Simulation summary

## F_i in a-Ga-Zn-O (Ga:Zn = 1:2), site where it relaxes to a fluoride ion in the -1 charge state, d(F–Zn) = 2.00, 2.15, 2.24 Å, EF = EC, μ_F = ½E(F₂)
HSE06 (relaxed in HSE06) results
remark: a learned potential made the glass; not checked against measurements; one site in one model
E^f (q = -1): -4.03 eV

## amorphous ZrO₂ on an amorphous Al₂O₃ substrate, Zr atom (bonded to 6 O at 2.06 to 2.26 Å; 2.4 Å from the defect's centre; 4.7 Å into the amorphous ZrO2 from the interface) at an O vacancy (charge +2; 5.7 Å into the amorphous ZrO2 from the interface) in a stack
PBEsol ΔSCF on HSE06 geometries results
remark: atoms' shifts narrowly missed their lab check; one small model of the interface; includes a wider rearrangement of the stack
ΔBE(Zr 3d) vs. the interior mean of defect-free amorphous ZrO₂: 0.41 eV
ΔE_init(Zr 3d) relative to the mean binding energy inside defect-free a-ZrO₂: 0.42 eV
Zr 3d final-state shift, referenced to the mean peak position in the interior of the pristine amorphous ZrO₂: -0.01 eV

## AlAs (F-43m) with Te on 6.25% of the As sites (1.4×10²¹ cm⁻³), periodic array of neutral dopants, at the undoped r2SCAN lattice, no spin-orbit coupling
TASK on r²SCAN geometries results
remark: not checked against measurements
EF − EC: 0.506 eV

## hydroxylated β-Ga2O3(010), with 5.8 terminal OH and 5.8 bridging OH per nm², adsorbed product of the step OH* + N2H4 → NHNH2* + H2O, coverage 0.73 per nm²
r²SCAN on r²SCAN+rVV10 geometries results
remark: the product may have lower forms
ΔE_vac relative to the adsorbate-free surface: -0.28 eV

## dissociation of adsorbed SiH₃N(CH₃)₂ into adsorbed SiH₂N(CH₃)₂ and H on the Ta-covered, Si-terminated TaSi₂(101̄2) surface (17.7 Ta nm⁻²), 1.53 nm² surface supercell
rev-vdW-DF2 results
remark: this method missed its lab check on clean surfaces' barriers; an adsorbed state may be short-lived; it may split as it lands; the layer has a lower arrangement that the search missed
forward barrier Ea,fwd, referenced to the adsorbed reactant: 0.16 eV

## bare InAs(110), reaction NH3 → NH2* + H* (dissociative adsorption), 1.57 nm² cell
r²SCAN+rVV10 results
remark: not checked against measurements
precursor-state adsorption energy before reaction (negative = bound): -1.16 eV
reaction energy with the separated reactants as the zero of energy, to the product: 0.54 eV
reaction energy at the most stable site found, from separated reactants to product: 0.18 eV

## Al(CH₃)₂Cl₂(a) → Al(CH₃)₂Cl(a) + Cl(a) on RuAl(110)-Al/Ru
rev-vdW-DF2 results
remark: this method puts whole depositions too far uphill; a bond is so stretched that an adsorbate may be little more than its pieces
energy change of the surface reaction, each species adsorbed on its own: -0.31 eV

## a-In-Ga-O (cation ratio In:Ga = 2:1), In atom (bonded to 6 O; to 5 O without the defect; 3.98 Å from the defect) at interstitial H (charge -1; as H on metal; nearest metals In at 1.9 Å, In at 2.3 Å, Ga at 3.0 Å, Ga at 3.1 Å and In at 3.2 Å)
LAK on r²SCAN geometries results
remark: such values missed their lab check, which had only other elements; a learned potential made the glass; usually not the lowest form at this charge; the sign means little, as η is near 1
¹¹⁵In nuclear quadrupole coupling constant (C_Q): 119 MHz

## GaN, Ga-site Be paired with Ga-site Be, charge -1, spin 1/2, about Cs symmetry, nucleus: Ga with 4 N at 1.93 to 1.96 Å, 1.94 Å from the atom with the most spin, mean of 2 alike
r²SCAN on HSE06 geometries results
CQ(⁶⁹Ga): 11.0 MHz
local spin population from Voronoi analysis: -0.006 electrons

## the reaction Co(tmeda)Cl2* → Co(CH3N(CH3)CH2CHN(CH3)CH3)Cl2* + H* on Si-terminated CoSi2(111) precovered with 6.1 Co per nm², 1.49 nm² cell, tmeda: tetramethylethylenediamine
RPBE//rev-vdW-DF2 results
remark: the barrier may be too high, as the path starts above the reactants' lowest state; the clean surface was searched harder than the layer; the clean surface's value is doubtful
change in transition-state energy from the clean surface, with both energies relative to the gas: 0.47 eV

## SnF₄(001), reaction Sn* + 4 F* + 2 Hdmae(g) → Sn vacancy + SnF2(dmae)2(g) + 2 HF(g) (dmae = 2-dimethylaminoethoxide) at a top Sn atom (originally bonded to 6 F), surface unit cell of 1.65 nm²
rev-vdW-DF2//r²SCAN+rVV10 results
remark: r2SCAN+rVV10 missed its lab check on which materials etch
overall reaction energy per removed atom: 2.13 eV

## SiBrI₃ on the Mo/Si-terminated (110) surface of tetragonal MoSi₂
rev-vdW-DF2 results
minimum Si(ads)-Si(surf) bond distance: 2.61 Å
shortest interfacial I–Mo bond, adsorbate I to surface Mo: 2.82 Å
adsorbate Br–Si bond length: 2.32 Å
longest Si–I bond in the adsorbed species: 2.74 Å

## orthorhombic SrBi₂Ta₂O₉ (Cmc2₁), Ta-site Ce
r²SCAN with HSE06 band edges results
remark: not checked against measurements
most positive stable charge state: 1 e
lowest charge state that is stable: -1 e

## a-In-Zn-O (cation ratio In:Zn = 1:3), Zn atom (bonded to 4 O; 3.69 Å from the defect) at an O vacancy (charge +2; the missing O was bonded to 4 Zn; nearest metals Zn at 2.2 Å, Zn at 2.4 Å, Zn at 2.5 Å, Zn at 2.8 Å and Zn at 3.5 Å)
r²SCAN results
remark: not checked against measurements; a learned potential made the glass; without the cell's charged background, about 0.2 eV higher per unit of positive charge; with the core hole its sign may differ
initial-state Zn 1s core-level binding energy shift relative to the Zn average in the defect-free film: 0.30 eV
defect-induced initial-state shift in the Zn 1s binding energy of the same atom: 0.28 eV

## TiSi₂O₆ (amorphous), one CO molecule
r²SCAN on r²SCAN+rVV10 geometries results
remark: not checked against measurements; a learned potential made the glass; in some cells counted from a lower form of the glass
E_sol (most stable site, vs. free gas, < 0 if bound, median of 5 cells): -0.15 eV

## splitting of surface-bound MoP(PF₃) into surface-bound Mo(PF₃) and one phosphorus adatom on the (001) face of beta-Mo₂N terminated by molybdenum and nitrogen
rev-vdW-DF2 results
remark: this method missed its lab check; the saddle has no imaginary mode on a rigid slab; the barrier may be too low, as DFT didn't follow the whole path
forward barrier Ea,fwd, referenced to the adsorbed reactant: 0.92 eV